Formula, Space group, Theory, Result
NbV2Ga2, P4/mbm, r²SCAN, electronic DOS at the Fermi energy 0.44 per eV per atom
Li₃AgAt₄, "I-42m, #121", r2SCAN+rVV10, mn* parallel to the (001) plane 0.24 m_e; me* along c 0.26 m_e